Computed values

[harmonic transition-state theory on rev-vdW-DF2] reaction MoCp2* + O* → Mo(Cp)* + cyclo[CH(O)CHCHCHCH]* on Mo(111) (remark: this method missed its lab check on barriers; an adsorbate's ring lies on the surface, and has nearly left its metal; only an estimate, as no saddle converged): log10 of the forward rate constant in s⁻¹ (200 °C, per site at unit coverages) = -10.0, log10 of the forward rate constant in s⁻¹ (300 °C, per site at unit coverages) = -6.0, log10 of the forward rate constant in s⁻¹ (400 °C, per site at unit coverages) = -3.2
[harmonic transition-state theory on optB88-vdW//rev-vdW-DF2] *CH₃CH → *CH₂CH + *H over Rh(100) (remark: the same calculation in rev-vdW-DF2 missed its lab check on barriers): log10 of the forward rate constant in s⁻¹ (200 °C) = 8.0, log10 of the forward rate constant in s⁻¹ (300 °C) = 8.8, log10 of the forward rate constant in s⁻¹ (400 °C) = 9.4, log10 of the backward rate constant in s⁻¹ (300 °C, per site at unit coverages) = 6.0
[harmonic transition-state theory on RPBE//rev-vdW-DF2] H₂O* + Cl* → HCl* + OH* on Ru(0001) predosed to 5.9 Cl per nm², surface cell area 1.02 nm²: log10 of the forward rate constant in s⁻¹ (200 °C, per site at unit coverages) = 0.5, log10 of the forward rate constant in s⁻¹ (300 °C, per site at unit coverages) = 2.7, log10 of the forward rate constant in s⁻¹ (400 °C, per site at unit coverages) = 4.3, log10 of the backward rate constant in s⁻¹ (300 °C, per site at unit coverages) = 13.1
[harmonic transition-state theory on RPBE//rev-vdW-DF2] Ir(100): cyclo[CH(O)CHCHCHCHCH]* → cyclo[CCHCHCH(O)CHCH]* + H*: log10 of the forward rate constant in s⁻¹ (200 °C) = 6.6, log10 of the forward rate constant in s⁻¹ (300 °C) = 7.6, log10 of the forward rate constant in s⁻¹ (400 °C) = 8.3, log10 of the backward rate constant in s⁻¹ (300 °C, per site at unit coverages) = 7.3
[harmonic transition-state theory on rev-vdW-DF2] reaction Al(CH₃)₃I* + Cu* → Al(CH₃)₂I* + Cu(CH₃)* on Al/Cu-terminated θ-CuAl₂(101) (remark: this method missed its lab check on barriers; the saddle is only one stage's, and another may be higher; DFT didn't follow the whole path): log10 of the forward rate constant in s⁻¹ (200 °C, per site at unit coverages) = 6.4, log10 of the forward rate constant in s⁻¹ (300 °C, per site at unit coverages) = 7.4, log10 of the forward rate constant in s⁻¹ (400 °C, per site at unit coverages) = 8.1
[harmonic transition-state theory on optB88-vdW//rev-vdW-DF2] surface reaction AlCl₃* → AlCl₂* + Cl* over η2-CuAl(001) (Al/Cu termination, b < c < a setting) (remark: the same calculation in rev-vdW-DF2 missed its lab check on barriers): log10 of the forward rate constant in s⁻¹ (200 °C) = 7.1, log10 of the forward rate constant in s⁻¹ (300 °C) = 8.1, log10 of the forward rate constant in s⁻¹ (400 °C) = 8.8, log10 of the backward rate constant in s⁻¹ (300 °C, per site at unit coverages) = 9.0, log10 of the reaction probability per collision from the gas (300 °C) = 0.0